Crystal  Symmetry  System  Functional  Remark  Surface formation energy [J m-2]
monoclinic Ta<sub>2</sub>Pd<sub>4</sub>Au<sub>3</sub>  C2/m, #12  (100) surface plane, d<sub>slab</sub> = 8.4 Å  r2SCAN+SOC  doubtful: it includes the strain energy of another functional's geometry  2.4
orthorhombic Ag<sub>2</sub>HgSI<sub>2</sub>  Cmc2<sub>1</sub>, #36  (100) surface plane, d<sub>slab</sub> = 20.3 Å  PET-OMAD-S (machine-learned potential)  -  0.1
YbVO4  I41/amd  (110) surface, 4.9 Å film  PET-OMat-S (machine-learned potential)  -  0.7
Ba2FeBiO6  Fm-3m  (110) surface, 11.7 Å film  hybrid DFT (HSE06)  not the ground state; doubtful: it includes the strain energy of another functional's geometry  0.7
tetragonal RbNaO  P4/nmm, #129  (100) surface plane, d<sub>slab</sub> = 8.1 Å  BLYP+D3(BJ)  doubtful: it includes the strain energy of another functional's geometry  1.0
TiIrCoSi  F-43m  (110) surface, 4.2 Å film  r2SCAN+SOC  not the ground state  2.1
rhombohedral calcium iridate  R-3, #148  (0001) surface plane, d<sub>slab</sub> = 4.8 Å  DFT (PBEsol)  -  0.8
TmAu2  I4/mmm  (001) surface, 4.5 Å film  DFT (PBEsol)  -  1.1
tetragonal HfTiCu  I4mm, #107  (110) surface plane, d<sub>slab</sub> = 10.7 Å  DFT (r2SCAN)  -  2.1
tetragonal SrMg<sub>4</sub>Ag<sub>2</sub>  P4<sub>2</sub>/mnm, #136  (001) surface plane, d<sub>slab</sub> = 4.6 Å  vdW-DF-C09  doubtful: it includes the strain energy of another functional's geometry  1.0
rhombohedral Ta<sub>3</sub>Mo<sub>4</sub>  R-3m, #166  (0001) surface plane, d<sub>slab</sub> = 13.0 Å  HISS  doubtful: it includes the strain energy of another functional's geometry  4.1
hexagonal Y<sub>3</sub>RhGa<sub>3</sub>Si<sub>2</sub>  P-62m, #189  (10-10) surface plane, d<sub>slab</sub> = 5.9 Å  DFT (PBEsol)  -  1.4
tetragonal Mg<sub>4</sub>GaSn<sub>5</sub>  P4/mmm, #123  (110) surface plane, d<sub>slab</sub> = 7.1 Å  PET-MAD-S 1.6 (machine-learned potential)  -  0.6
orthorhombic dilithium oxide  Pnma, #62  (001) surface plane, d<sub>slab</sub> = 5.8 Å  rigid-ion Morse (force field)  -  0.8
Pd2Au3Sn2  C2/m  (010) surface, 8.7 Å film  DFT (r2SCAN)  doubtful: it includes the strain energy of another functional's geometry  1.0
Sc2AlSi2  P4/mbm  (100) surface, 19.6 Å film  DFT (r2SCAN)  -  1.5